DFT results

InGa3As4 [P-43m], Si on Ga's site, in the growth that favours it most
functional: r2SCAN+rVV10 with HSE06 band edges
remark: further charges may be stable
charge-state +1 formation energy (EF at the VB maximum): -0.27 eV
charge-state 0 formation energy (EF at the VB maximum): 0.73 eV

BaZn3V2O8(OH)2 [R-3m], substitutional Al on the Zn site
functional: r2SCAN with HSE06 band edges
remark: further charges may be stable; By its imaginary polar vibration the perfect crystal would distort at 0 K, and these numbers are for the undistorted form
(0/+) donor level above the valence band: 3.48 eV
(0/+) donor level below the conduction band: 1.18 eV

rock-salt strontium monoxide(100), terminated by SrO over SrO
functional: DFT-r2SCAN
vertical relaxation of surface strontium (negative towards the centre of the slab): -0.03 angstrom
vertical relaxation of surface oxygen (negative towards the centre of the slab): -0.09 angstrom

monoclinic ZrO2 [P21/c], Mg on Zr's site next to interstitial F
functional: DFT-HSE06
remark: Mg_Zr–F_i(-1) can rearrange into a lower defect; Mg_Zr–F_i can rearrange into a lower defect; shallow levels aren't counted
most positive stable charge state: -1 e